Calculated properties

We ran non-spin-polarized r2SCAN+rVV10//rev-vdW-DF2 in VASP on the reaction SiCl3I* → SiCl3* + I* on NiSi(010) (remark: the same calculation in rev-vdW-DF2 missed its lab check; these minima needn't be the lowest) and found that its intrinsic forward barrier from the minimum immediately before the transition state is 0.325 eV and its transition-state energy relative to the local minimum just after it on the reaction path is 1.825 eV.
When the encounter complex for gas-phase conversion of TaBr5 and SiH2I2 into TaBr4I and SiH2BrI by ligand exchange (singlet spin state) is calculated with PW6B95-D3(BJ)//ωB97X-D3(BJ) (remark: not checked against measurements), the H(298 K) − ΣH(free reactants, 298 K) is -29.1 kJ/mol.
When a Ga atom (bonded to 5 O at 1.88 to 1.99 Å) in amorphous indium-gallium oxide (1:5 In:Ga) (quenched sample no. 8, free of defects) is calculated with r2SCAN with semicore states (remark: such values missed their lab check; a learned potential made the glass), the ⁷¹Ga quadrupolar coupling constant C_Q is 32.1 MHz.
We ran hybrid DFT (HSE06) on a tellurium substitutional on phosphorus in Ga3AlP4 (P-43m) (ordered phase of the alloy) (remark: this method missed its lab check) and found that its highest stable charge state is 1 e and its minimum stable charge state is 0.00 e.
We ran HSE06 + one-dimensional multiphonon theory on a rhenium substitutional on titanium in rutile titania (total spin moment of 1 μB in the +2 charge state and 2 μB in the +1 charge state, with a metastable structure in the +1 charge state) (remark: depends on the cell's size; the host also self-traps holes; depends on where the coupling is taken; such values missed their lab check badly, and real capture can be far faster) and found that its direct multiphonon hole capture cross-section at 300 K, charge state +1 is 1.8e-19 cm², its direct multiphonon hole capture cross-section at 150 K, charge state +1 is 5.4e-20 cm², its direct multiphonon hole capture cross-section at 450 K, charge state +1 is 7.2e-19 cm², its nonradiative hole capture coefficient at 300 K, direct multiphonon emission, for a centre initially in charge state +1 is 1.3e-12 cm³/s and its Ea of the hole-capture cross-section σp(T) around 300 K (initial charge state q = +1) is 0.07 eV.
When an O atom (of a hydroxyl; neighbours In at 2.24 Å (which has 6 O), In at 2.28 Å (6 O), In at 2.34 Å (6 O); H at 0.996 Å; 1.0 Å from the defect) at interstitial H (charge +1; as a hydroxyl; nearest metals Zn at 2.4 Å, In at 2.5 Å, In at 2.6 Å, In at 2.7 Å and In at 3.0 Å) in amorphous multicomponent oxide with In, Ga and Zn cations in a mole ratio of 5:1:6 (smeared by 1 eV, energy axis anchored to the peak position measured for ZnO) is calculated with LAK with a full core hole on r2SCAN geometries (remark: not checked against measurements; a learned potential made the glass; the structure isn't a minimum in HSE06), the oxygen K-edge photoabsorption cross section at peak 1 of 2 is 0.98 Mb and the O K-edge XAS peak cross-section (peak 2 of 2) is 1.26 Mb.
We ran binary-encounter-Bethe (BEB) theory on G0W0 levels//ωB97X-D3(BJ) on gaseous B(SH)2 (name: bis(sulfanyl)boron) (remark: not checked against measurements) and found that its σ_ion (total, electron impact, 70 eV) is 10.4 Å², its σ_ion (total, electron impact, 100 eV) is 9.72 Å², its σ_ion (total, electron impact, 200 eV) is 7.23 Å², its σ_ion (total, electron impact, 500 eV) is 4.03 Å² and its σ_ion (total, electron impact, 1000 eV) is 2.39 Å².
We ran DFT (r2SCAN) on Al on Ga's site with added H near the interface of amorphous Al2O3 on β-Ga2O3(-201) (0.5 Å into the β-Ga2O3 from interface 1) (remark: one site in one model; not checked against measurements) and found that its binding energy (positive if bound) relative to interstitial H 4.3 Å into the β-Ga2O3 (Fermi level at the VBM of β-Ga2O3) is 0.19 eV, its binding energy (positive if bound) relative to interstitial H 4.3 Å into the β-Ga2O3 (Fermi level at mid-gap of β-Ga2O3) is 0.19 eV and its binding energy (positive if bound) relative to interstitial H 4.3 Å into the β-Ga2O3 (Fermi level at the CBM of β-Ga2O3) is 0.19 eV.